crystal; symmetry; case; lab value; theory; remark; result
Hf2TiSiC4; P3m1; Sc substituting for Ti, 1 in 4; -; r²SCAN; -; energy of substitution 1.34 eV
intermetallic Mg3ZnIn; C2/m; -; -; GGA-PBEsol; -; lowest optical phonon frequency at Γ (imaginary shown as negative) 55.01 cm-1
La3Rh2CuIn3; P-62m; -; -; PET-OMAD-S (machine-learned potential); -; K0 76 GPa
intermetallic Ag7CuAu; Cm; -; -; HSE; -; "electronic density of states near the Fermi level (within about 0.4 eV) 0.220 states/eV per atom; formation energy referenced to the C2/m phases of Ag7Cu2 and Ag7Au2 -3.599 meV/atom"
K3Na3AsP2H3; R3; -; -; PET-MAD-S 1.6 (machine-learned potential); -; K0 20 GPa
yttrium scandium arsenide YScAs; P4/nmm; (101) slab, 3.6 Å film; -; GGA-PBEsol; -; workfunction 3.50 eV
AlSi2O6; C222; Ge substituting for Al, 1 in 4; -; GGA-PBEsol; -; energy of substitution 1.43 eV
intermetallic Hf3MnIr2; P4/mmm; neutral Ir_Mn, 24-atom cell, from the pure elements; -; MACE-MPA-0 (machine-learned potential); -; defect formation energy -1.14 eV
intermetallic NbWCrMn; F-43m; neutral v_Mn, 32-atom cell, from the pure elements; -; MACE-MPA-0 (machine-learned potential); -; defect formation energy 2.70 eV
sphalerite-type CdSe; -; (110) slab, 8.6 Å film; CdSe (phase not stated): ionisation energy 6.62 eV (single crystal, (110) face, 1x1 surface); PBE0@PBE; -; E_vac − E_VBM 6.67 eV
Cs2ZnCl4F; P4/mmm; -; -; r²SCAN; -; ΔHf -1.75 eV/atom
cesium rubidium copper antimonide Cs3Rb2CuSb2; R-3m; (10-10) slab, 9.0 Å film; -; HSE; -; "mean distance to the closest neighbouring atom 3.266 Å; film thickness (nucleus to nucleus) 11.49 Å; minimum nearest-neighbour distance 2.525 Å"
intermetallic V3Ru5; Pbam; -; -; r²SCAN; -; electronic density of states near the Fermi level (within about 0.4 eV) 0.521 states/eV per atom
cesium rubidium zinc phosphide CsRbZn2P2; P-3m1; (11-20) slab, 4.1 Å film; -; r²SCAN; -; E_vac − E_VBM 2.96 eV
sodium gallium silicide NaGaSi; P63/mmc; (11-20) slab, 6.1 Å film; -; r²SCAN; -; surface energy per unit area 0.97 J m⁻²
Ti4SiC2; Cmcm; -; -; PBEsol+DMFT; -; "long-time d-shell moment in the paramagnet (maximum over sites) 0.105 Bohr magnetons; largest instantaneous d-shell magnetic moment 1.580 Bohr magnetons; quasiparticle mass enhancement 1.155"
MnTeMoO6; -; Cl substituting for O (3-fold site) in a sheet, 1 in 24; -; optPBE-vdW; not the ground state; "total spin magnetic moment of the cell 21 Bohr magnetons; maximum site-projected spin moment 4.445 Bohr magnetons"
rhodium aluminum sulfide RhAl3S6; R-3; (11-20) slab, 6.0 Å film; -; r2SCAN+D3(BJ)-ATM; -; theoretical direct band gap 0.609 eV
scandium titanium ruthenium silicide Sc2TiRu3Si3; Amm2; (010) slab, 5.8 Å film; -; vdW-DF3-opt2; -; workfunction 4.08 eV
intermetallic Lu4PdAuCu2; Pm; -; -; rMS-RPBEl; doubtful: it includes the strain energy of another functional's geometry; formation energy referenced to the Pmc21 phases of Lu2AuCu and Lu2PdCu -0.822 meV/atom
Al3PAs2; I-4m2; (100) slab, 7.9 Å film; -; HSE; -; electron affinity 4.14 eV
intermetallic ZrCo2Ni4; I4/mmm; (101) slab, 3.7 Å film; -; BEEF-vdW; -; "electronic density of states near the Fermi level (within about 0.2 eV) 1.225 states/eV per atom; spin polarization near the Fermi level -65.69 %; maximum site-projected spin moment 1.696 Bohr magnetons"
intermetallic MgNi; P63/mmc; neutral C_i, 36-atom cell, Ni-rich; -; DFT-LDA; doubtful: it includes the strain energy of another functional's geometry; defect formation energy 0.68 eV
Hf4AlC2Se; P-6m2; (11-20) slab, 6.6 Å film; -; HSE; -; electronic density of states near the Fermi level (within about 0.2 eV) 0.391 states/eV per atom